{"compound": "bare Mo(110) vs. a-Ta2O5 (4.7 OH/nm²)", "system": "initial uptake of MoO2Cl2 after the inhibitor butylphosphonic acid (100 Pa; a layer with a one-molecule gap in each cell wherever it stays), precursor at 10 Pa", "method": "transition-state theory on rev-vdW-DF2//r²SCAN+rVV10 (no better than guessing on published processes)", "remark": "this method missed its lab check on sticking probabilities; first steps on ideal surfaces, not a film's selectivity; one patch of a glass that a learned potential made; the slab has a lower form; this approach missed its lab check on selectivity", "log10[uptake rate on Mo(110) / uptake rate on Ta2O5] at 250 °C": -0.3}